Computed values

Task: estimate the TASK result for an O vacancy near the interface, SiO2 on Si3N4 (0.4 Å into the amorphous SiO2 from interface 1, at a site bonded to 2 Si) (remark: one site in one model; one charge is only metastable; the same calculation in HSE06 missed its lab check).
Answer: (+1/0) charge transition level above the VBM of amorphous Si3N4 -0.89 eV